ZnInAlGeSb₄ (102) surface (space group No. 82) by DFT-r2SCAN → E_surf 0.56 J/m^2
CuBe₂AlTe₄ (001) surface (space group No. 121) by r2SCAN+rVV10 → E_surf 0.69 J/m^2
Ag₂Zn₂ThSiO₄(AsO₄)₂ (110) surface (space group No. 15) by DFT-r2SCAN → E_surf 0.53 J/m^2
wolframite-type ScTaO₄ (110) surface by DFT-r2SCAN → E_surf 1.35 J/m^2
Hf₄NiPt₃ (111) surface (space group No. 25), without spin polarization by DFT-r2SCAN → E_surf 1.74 J/m^2
BaMgPdPtO₆ (0001) surface (space group No. 162) by DFT-r2SCAN (remark: may be polar) → E_surf 1.47 J/m^2
α-LaS2 (space group P21/c), (100) surface by r2SCAN+rVV10 → E_surf 0.74 J/m^2
HfTa₂Te₂ (001) surface (space group No. 107) by r2SCAN+rVV10 → E_surf 0.25 J/m^2
WOF4 (space group I4), (110) surface by r2SCAN+rVV10 → E_surf 0.14 J/m^2
Hf₅Al₃N (112̄0) surface (space group No. 193) by DFT-r2SCAN → E_surf 2.14 J/m^2
NaYZn₂Te₄ (011̄3) surface (space group No. 164) by r2SCAN+rVV10 → E_surf 0.47 J/m^2
pyrite-type IrO₂ (100) surface by DFT-r2SCAN → E_surf 2.14 J/m^2
La₂Si₂P₅H (101̄) surface (space group No. 4) by DFT-r2SCAN → E_surf 0.67 J/m^2
Ir₄Ga₃Al (110) surface (space group No. 123) by DFT-r2SCAN → E_surf 1.40 J/m^2
RhGa₆ (001) surface (space group No. 68) by DFT-PBEsol → E_surf 0.79 J/m^2
Nd2Cu3Zn3Ge3 (space group P-62m), (10-11) surface by DFT-r2SCAN → E_surf 1.19 J/m^2